With binary-encounter-Bethe (BEB) theory on G0W0 levels//ωB97X-D3(BJ), we obtain for gaseous CHClI2 (name: chlorodiiodomethane) (remark: not checked against measurements) a k_ion (Maxwellian electrons, k_BT = 2 eV) of 7.4e-16 m³/s, a k_ion (Maxwellian electrons, k_BT = 3 eV) of 5.5e-15 m³/s, a k_ion (Maxwellian electrons, k_BT = 5 eV) of 3.2e-14 m³/s and a k_ion (Maxwellian electrons, k_BT = 10 eV) of 1.4e-13 m³/s.
Calculations on gaseous Zn(OSiMe3) (name: (trimethylsiloxo)zinc) with binary-encounter-Bethe (BEB) theory on G0W0 levels//ωB97X-D3(BJ) (remark: not checked against measurements) yield a k_ion (Maxwellian electrons, k_BT = 2 eV) of 4.9e-16 m³/s, a k_ion (Maxwellian electrons, k_BT = 3 eV) of 3.8e-15 m³/s, a k_ion (Maxwellian electrons, k_BT = 5 eV) of 2.4e-14 m³/s and a k_ion (Maxwellian electrons, k_BT = 10 eV) of 1.3e-13 m³/s.
Calculations on gaseous Sn(hmds)(OH) (name: (bis(trimethylsilyl)amido)(hydroxo)tin) with binary-encounter-Bethe (BEB) theory on Hartree-Fock orbitals with an ωB97M-V threshold (remark: not checked against measurements) yield a k_ion (Maxwellian electrons, k_BT = 2 eV) of 8.1e-16 m³/s, a k_ion (Maxwellian electrons, k_BT = 3 eV) of 6.3e-15 m³/s, a k_ion (Maxwellian electrons, k_BT = 5 eV) of 4.1e-14 m³/s and a k_ion (Maxwellian electrons, k_BT = 10 eV) of 2.1e-13 m³/s.
With binary-encounter-Bethe (BEB) theory on G0W0 levels//ωB97X-D3(BJ), we obtain for gaseous SnBr3 (name: tin tribromide) (remark: not checked against measurements) a k_ion (Maxwellian electrons, k_BT = 2 eV) of 6e-16 m³/s, a k_ion (Maxwellian electrons, k_BT = 3 eV) of 4.9e-15 m³/s, a k_ion (Maxwellian electrons, k_BT = 5 eV) of 3e-14 m³/s and a k_ion (Maxwellian electrons, k_BT = 10 eV) of 1.4e-13 m³/s.
Calculations on gaseous RuF2(OH) (name: difluoro(hydroxo)ruthenium) with binary-encounter-Bethe (BEB) theory on Hartree-Fock orbitals with an ωB97M-V threshold (remark: not checked against measurements) yield a k_ion (Maxwellian electrons, k_BT = 2 eV) of 4.9e-17 m³/s, a k_ion (Maxwellian electrons, k_BT = 3 eV) of 5.7e-16 m³/s and a k_ion (Maxwellian electrons, k_BT = 5 eV) of 5.2e-15 m³/s.
With binary-encounter-Bethe (BEB) theory on G0W0 levels//ωB97X-D3(BJ), we obtain for gaseous Ga(MeCp) (name: (methylcyclopentadienyl)gallium) (remark: not checked against measurements) a k_ion (Maxwellian electrons, k_BT = 2 eV) of 9.4e-16 m³/s, a k_ion (Maxwellian electrons, k_BT = 3 eV) of 5.9e-15 m³/s, a k_ion (Maxwellian electrons, k_BT = 5 eV) of 3.2e-14 m³/s and a k_ion (Maxwellian electrons, k_BT = 10 eV) of 1.4e-13 m³/s.
Calculations on gaseous NiCp2 (name: bis(cyclopentadienyl)nickel) with binary-encounter-Bethe (BEB) theory on G0W0 levels//ωB97X-D3(BJ) (remark: not checked against measurements) yield a k_ion (Maxwellian electrons, k_BT = 2 eV) of 1.4e-15 m³/s, a k_ion (Maxwellian electrons, k_BT = 3 eV) of 8.2e-15 m³/s, a k_ion (Maxwellian electrons, k_BT = 5 eV) of 4.4e-14 m³/s and a k_ion (Maxwellian electrons, k_BT = 10 eV) of 2e-13 m³/s.
With binary-encounter-Bethe (BEB) theory on G0W0 levels//ωB97X-D3(BJ), we obtain for gaseous Mg(NH2)2 (name: diamidomagnesium) (remark: not checked against measurements) a k_ion (Maxwellian electrons, k_BT = 2 eV) of 5e-16 m³/s, a k_ion (Maxwellian electrons, k_BT = 3 eV) of 3.2e-15 m³/s, a k_ion (Maxwellian electrons, k_BT = 5 eV) of 1.7e-14 m³/s and a k_ion (Maxwellian electrons, k_BT = 10 eV) of 7.3e-14 m³/s.